Calculations on rhombohedral zinc metasilicate in R32 with WC (remark: doubtful) yield a hole eff. mass (directional harmonic avg.) of 2.181 m₀.
With GFN1-xTB (tight binding), we obtain for a sheet of NbMo2ReS8 a calculated direct gap E_g,dir of 0.717 eV.
Calculations on tetragonal zirconia in P4₂/nmc with PET-OMat-S+D3(BJ) (machine-learned potential) yield an elastic stiffness c44 of 33.77 GPa and a ν (Hill average) of 0.318. In the lab, ZrO2 (P42/nmc) shows a Poisson's ratio of 0.31 (298 K, partially stabilised with 3 mol% Y2O3).
Calculations on chalcopyrite InGaP2 in I-42d (-3% biaxial strain in the (001) plane) with GFN1-xTB (tight binding) yield an energy relative to the unstrained structure of 14.16 meV atom⁻¹ and an average in-plane stress (σ_xx + σ_yy)/2 (tensile > 0) of -3.236 GPa.